ordered SrGaAlTe2.5S1.5 (P1) / DFT (r2SCAN) / ω_max(Γ) of the simulation cell: 434.2 1/cm / energy relative to the composition-weighted average of SrGaAlTe4 and SrGaAlS4 in their P4/nbm forms: 40.35 meV atom⁻¹
ordered HfTe0.75Se0.25 (C2) / DFT (r2SCAN) / ω_max(Γ) of the simulation cell: 208.5 1/cm / energy relative to the composition-weighted average of HfSe and HfTe in their I41md forms: 38.26 meV atom⁻¹
KIn3F4 (Pm) / PET-MAD-S 1.6 (machine-learned potential) / ω_max(Γ) of the simulation cell: 256.7 1/cm
ordered Cd0.25Zn0.75Te (Pmm2) / DFT-PBEsol / ω_max(Γ) of the simulation cell: 186.3 1/cm